{"compound": "N in place of O with additional F near the interface of amorphous SiO2 atop amorphous InGaZnO4 in model 2", "system": "within non-crystalline InGaZnO4, 6.4 Å from interface no. 1", "method": "HISS", "remark": "one site in one model; a metastable level in HSE06; the glass itself may hold the carrier; includes a wider rearrangement of the stack; the same calculation in HSE06 missed its lab check", "defect level (+1/0) above EV of a-InGaZnO4 [eV]": 2.63}
{"compound": "O vacancy with added N near the amorphous Al2O3/amorphous InGaZnO4 interface", "system": "within non-crystalline Al2O3, 1.2 Å from interface no. 1", "method": "TASK", "remark": "one site in one model; the same calculation in HSE06 missed its lab check", "defect level (0/-1) above EV of a-InGaZnO4 [eV]": 1.30}
{"compound": "O vacancy with added H near the amorphous HfO2/amorphous InGaZnO4 interface", "system": "within non-crystalline InGaZnO4, 1.0 Å from interface no. 1", "method": "DFT-r2SCAN", "remark": "one site in one model; one charge is only metastable; the passivant doesn't stay bonded at the defect; includes a wider rearrangement of the stack; the same calculation in HSE06 missed its lab check", "defect level (+3/+2) above EV of a-InGaZnO4 [eV]": 3.34}